Simulation summary

compound	system	functional	remark	intensity-weighted centroid of the harmonic frequencies [cm⁻¹]	anharmonic wavenumber ν̃_anh (Morse approximation) [cm⁻¹]	vibrational wavenumber in the harmonic approximation with hydrogen exchanged for deuterium [cm⁻¹]
Si(110), with one H on each top Si atom	band of the antisymmetric C-H stretch of CH3 bonded to Si (6 modes per cell) at the reacting site after the step Si-H* + SiMe3(NMe2) → Si-SiMe3* + HNMe2, 1.3 nm² cell	r2SCAN+rVV10	the product may have lower forms	3097	2970	2289